Computed values

[r2SCAN] Mg2CoNiAs2 (Ibam): worst-axis resistivity scaling figure of merit ρ_0 × λ = 37.9 ×10⁻¹⁶ Ω m²